We ran DD-r²SCAN on V$_{\mathrm{Ga}}$ in zinc-blende GaAs in F$\bar{4}$3m, no. 216 (total magnetic moment 3 μB for q = 0 and 2 μB for q = -1) (remark: the spin is unsure) and found that its acceptor level (−1/0) above E$_v$ is 0.23 eV and its acceptor level (−1/0) below E$_c$ is 1.12 eV.
We ran r²SCAN with HSE06 band edges on P$_{\mathrm{O}}$ in trigonal YOF (remark: the host's gap may be too narrow; this method missed its lab check) and found that its transition level (−1/+1) above E$_v$ is 3.32 eV and its transition level (−1/+1) below E$_c$ is 3.32 eV.
We ran HSE06 on r²SCAN geometries on an extra Ag atom in amorphous Na2Si2O5 (mean over cells' lowest sites) (remark: not checked against measurements; a learned potential made the glass) and found that its double donor level (+1/+2) above E$_v$ is 0.29 eV, its donor level (0/+1) above E$_v$ is 4.05 eV and its acceptor level (−1/0) above E$_v$ is 4.28 eV.
When Au$_{\mathrm{Mo}}$ in 2H-MoS$_2$ is calculated with DD-RSH-CAM (remark: spin-orbit coupling matters here, and is left out; less sure for a partly filled d or f shell; a charge may not be stable; a lower state may be missing), the double acceptor level (−2/−1) above E$_v$ is 1.27 eV and the double acceptor level (−2/−1) below E$_c$ is 0.19 eV.
We ran G0W0@r²SCAN + r²SCAN+rVV10 relaxation energies on Br on Se's site in monoclinic As2Se3 in P21/c (on the 4e site with 2 As neighbours at a mean 2.43 Å) (remark: not converged with the cell's size; not checked against measurements) and found that its acceptor level (−1/0) above E$_v$ is 1.30 eV.
We ran HSE06 on Pt$_{\mathrm{i}}$ in 4H-SiC (total magnetic moment 0 μB for q = 0 and 1 μB for q = -1) and found that its acceptor level (−1/0) above E$_v$ is 2.83 eV and its acceptor level (−1/0) below E$_c$ is 0.31 eV.
When the Si$_{\mathrm{La}}$–F$_{\mathrm{O}}$ pair in hexagonal La$_2$O$_3$ (ground-state structure at each charge state q) is calculated with r²SCAN (remark: its two charges lie on unlike sites or axes; not checked against measurements), the transition level (0/+2) above E$_v$ is 3.87 eV, the rate of change with pressure of E$_T$ − E$_V$ for the (+2/0) level is 12 meV/GPa and the pressure dependence of the (+2/0) level depth below E$_C$, d(E$_C$ − E$_T$)/dP is -10 meV/GPa.
When Ru$_{\mathrm{Sr}}$ in cubic TiSrO$_3$ is calculated with HSE06 (remark: less sure for a partly filled d or f shell; a charge may not be stable; the host's gap is unsure), the acceptor level (−1/0) above E$_v$ is 3.12 eV, the acceptor level (−1/0) below E$_c$ is 0.21 eV, the double acceptor level (−2/−1) above E$_v$ is 3.29 eV and the double acceptor level (−2/−1) below E$_c$ is 0.04 eV.